Within a collision-limit estimate on CCSD(T)//PBE0-D3(BJ) with Lindemann falloff, the gas-phase reaction tmeda → CH3N(CH3)CH2CH2 + N(CH3)2 (tmeda: tetramethylethylenediamine) (remark: not checked against measurements) is found to have a log10 of the upper-bound rate coefficient in s⁻¹ (300 °C, 100 Pa N2 buffer gas) of -8.1.
Zr-site Ga (GaZr) in monoclinic zirconia [P21/c, no. 14] (ground-state structure at each charge state q) was studied in r2SCAN (remark: not checked against measurements), where its lowest principal elastic dipole moment at charge -1 and EF = Ev (positive sign: defect expands the lattice) equals -10.1 eV, its middle eigenvalue of the elastic dipole tensor, charge state -1, EF at the valence band maximum (positive for lattice expansion) equals -1.9 eV and its largest principal value of the elastic dipole tensor in charge state -1 with the Fermi level at the VBM (positive for lattice expansion) equals 1.7 eV.
Within PBEsol, interstitial Mg in β-Si3N4 [P63/m] (in the lowest form on its migration path) (remark: not checked against measurements) is found to have a lowest principal elastic dipole moment at charge +2 and EF = Ev (positive sign: defect expands the lattice) of 0.0 eV, a middle eigenvalue of the elastic dipole tensor, charge state +2, EF at the valence band maximum (positive for lattice expansion) of 4.9 eV and a largest principal value of the elastic dipole tensor in charge state +2 with the Fermi level at the VBM (positive for lattice expansion) of 4.9 eV.
Within HSE06 on r2SCAN+rVV10 geometries, wurtzite AlN with B on 16.7% of the cation sites, with the dopants filling adjacent basal planes in turn (stress-free, Al40B8N48 cell, uniform polarization reversal through the layered hexagonal structure) is found to have a calculated electronic band gap (at the transition state) of 3.83 eV.